Calculated properties

Pt4S5Te3 in Pm, no. 6
functional: r²SCAN+D3(BJ)-ATM+SOC
density of states within about 0.4 eV of the Fermi level: 0.234 states/eV per atom

NpSbSe in P4/nmm, I substituting for Se, 1 in 8
functional: PBEsol
density of states within about 0.4 eV of the Fermi level: 2.099 states/eV per atom
spin polarisation near the Fermi level: 89.25 %
net spin moment of the cell: 31.16 μB
largest spin moment on one atom: 3.643 μB

CrIr5 in Cmmm, W substituting for Cr, 1 in 6
functional: PBEsol
density of states within about 0.4 eV of the Fermi level: 0.843 states/eV per atom
spin polarisation near the Fermi level: 14.25 %
net spin moment of the cell: 3.896 μB
largest spin moment on one atom: 1.157 μB

SrYIr4 in F-43m, no. 216, substitutional Ba impurity at the Sr site, 1 in 4
functional: PBEsol
density of states within about 0.4 eV of the Fermi level: 0.778 states/eV per atom

LaScTiIr2 in I-4m2, no. 119, substitutional Lu impurity at the Sc site, 1 in 5
functional: r²SCAN
density of states within about 0.4 eV of the Fermi level: 0.864 states/eV per atom

YPtSn in P31m, Ta substituting for Y, 1 in 9
functional: HSE12
density of states within about 0.4 eV of the Fermi level: 0.205 states/eV per atom

Ta4VGe3 in C2/c, no. 15, neutral vacant Ge site (next to 2 Ge and 8 Ta), 32-atom cell
functional: r²SCAN
density of states within about 0.4 eV of the Fermi level: 0.530 states/eV per atom

Y2Pd2Al in P4/mbm, no. 127
functional: r²SCAN+SOC
density of states within about 0.4 eV of the Fermi level: 0.598 states/eV per atom

Zr3GaO in Cmcm, no. 63, neutral vacant Ga site, 30-atom cell
functional: LDA
density of states within about 0.4 eV of the Fermi level: 0.672 states/eV per atom

WMoCuAl5 in P4/mmm, no. 123, substitutional Ti impurity at the W site, 1 in 4
functional: r²SCAN
density of states within about 0.4 eV of the Fermi level: 0.271 states/eV per atom

Ru4Co9Cu in P3m1, no. 156
functional: LDA
density of states within about 0.4 eV of the Fermi level: 1.158 states/eV per atom
spin polarisation near the Fermi level: -14.28 %
largest spin moment on one atom: 1.663 μB

Ru3Ir2 in P-6m2, no. 187, substitutional Mn impurity at the Ir site (site 2 of 2), 25% Mn
functional: vdW-DF3-opt1
density of states within about 0.4 eV of the Fermi level: 0.923 states/eV per atom

TaNb2WS8 in R3m
functional: r²SCAN
density of states within about 0.4 eV of the Fermi level: 0.507 states/eV per atom

Nb5C4N in R-3m, no. 166
functional: HSE06
density of states within about 0.4 eV of the Fermi level: 0.309 states/eV per atom

W4Cr5 in I4/mmm, neutral Cr vacancy (14-fold site), 27-atom cell
functional: HSE06
density of states within about 0.4 eV of the Fermi level: 0.459 states/eV per atom

MnCr2GeSe6 in R3, no. 146, neutral vacant Se site (site 2 of 2), 30-atom cell
functional: PBEsol
density of states within about 0.4 eV of the Fermi level: 0.460 states/eV per atom
spin polarisation near the Fermi level: 32.76 %
net spin moment of the cell: 29 μB
largest spin moment on one atom: 3.586 μB

Ba3Nb4O12 in Im-3m, neutral Ba-on-Nb antisite, 38-atom cell
functional: r²SCAN
density of states within about 0.4 eV of the Fermi level: 0.080 states/eV per atom

VRu2Ga in Fm-3m, no. 225, neutral antisite Ga on the vanadium sublattice, 32-atom cell
functional: r²SCAN+SOC
density of states within about 0.4 eV of the Fermi level: 0.321 states/eV per atom

Sc4AgZn5 in P4/mmm, neutral H interstitial, 40-atom cell
functional: PBEsol
density of states within about 0.4 eV of the Fermi level: 0.648 states/eV per atom

ZrVAg2Ga4 in P4mm, no. 99
functional: BEEF-vdW
density of states within about 0.4 eV of the Fermi level: 0.657 states/eV per atom
spin polarisation near the Fermi level: 9.16 %
largest spin moment on one atom: 1.348 μB

Ca2Pd6Sb3 in P31m
functional: r²SCAN
density of states within about 0.4 eV of the Fermi level: 0.350 states/eV per atom

La8SnBi4Te3 in R-3m, no. 166, substitutional Sb impurity at the Bi site (site 1 of 2), 1 in 8
functional: HSE06
density of states within about 0.4 eV of the Fermi level: 0.266 states/eV per atom

Cu3SbSe4 in P-43m, no. 215, neutral vacant Cu site, 32-atom cell
functional: PBEsol
density of states within about 0.4 eV of the Fermi level: 0.503 states/eV per atom

Rh7Pd in Fm-3m, no. 225, substitutional Zn impurity at the Pd site, 1 in 4
functional: PBEsol
density of states within about 0.4 eV of the Fermi level: 1.433 states/eV per atom